Computed values

α-SrSiO3 (10-1) surface [C2/c]
functional: band alignment (HSE06, as a correction to r2SCAN)
barrier for electrons from GaN by HSE06: 1.61 eV
barrier for holes from GaN by HSE06: 1.61 eV
limiting barrier from GaN by HSE06 at the most stable face: 1.61 eV

Pb2P2O7 (001) surface [P-1]
functional: band alignment (HSE06, as a correction to r2SCAN)
barrier for electrons from GaN by HSE06: 1.24 eV
barrier for holes from GaN by HSE06: 0.46 eV
limiting barrier from GaN by HSE06 at the most stable face: 0.46 eV

TiMg2O4 (001) surface [P4122]
functional: band alignment (HSE06, as a correction to r2SCAN)
barrier for electrons from GaN by HSE06: 1.30 eV
barrier for holes from GaN by HSE06: 0.82 eV
limiting barrier from GaN by HSE06 at the most stable face: 0.82 eV

PrScO3 [Pnma], (100) surface
functional: band alignment (HSE06, as a correction to r2SCAN)
remark: 4f levels left out
barrier for electrons from GaN by HSE06: 2.25 eV
barrier for holes from GaN by HSE06: 0.66 eV
limiting barrier from GaN by HSE06 at the most stable face: 0.66 eV

La2B4O9 (10-1) surface [P-1]
functional: band alignment (HSE06, as a correction to r2SCAN)
remark: about 1.4 eV more on a face of like energy
barrier for electrons from GaN by HSE06: 2.10 eV

TaLaBa2O6 (11-1) surface [C2/m]
functional: band alignment (HSE06, as a correction to r2SCAN)
remark: edges about 1.0 eV deeper on a face of like energy
barrier for electrons from GaN by HSE06: 3.01 eV
barrier for holes from GaN by HSE06: -1.09 eV
limiting barrier from GaN by HSE06 at the most stable face: -1.09 eV